Simulation summary

LaOsSi3 (I4mm) | hybrid DFT (HSE06) | cell volume per atom 18.1 Å³ per atom
MoP2 (Cmc21, #36) | PET-MAD-S 1.6 (machine-learned potential) | cell volume per atom 14.8 Å³ per atom
Cd2PbRb2Se4 (C2/m, #12), +2% axial strain in the [010] direction | r2SCAN+rVV10 | cell volume per atom 30.9 Å³ per atom
Nb5TaAs2P4 (Imm2, #44), (001) in-plane biaxial strain of -1% | DFT (PBEsol) | cell volume per atom 15.9 Å³ per atom
Zn2AgNi2Ca (P-3m1, #164) | hybrid DFT (HSE06) | cell volume per atom 17.0 Å³ per atom
Ge2AlTaO6 (R-3m, #166) | DFT (PBEsol) | cell volume per atom 11.8 Å³ per atom
TaMoS2Se2 (P-6m2, #187) | HSE06+D3(BJ) | cell volume per atom 18.5 Å³ per atom
Ge3S5Se (Cm) | SCAN+rVV10 | cell volume per atom 20.5 Å³ per atom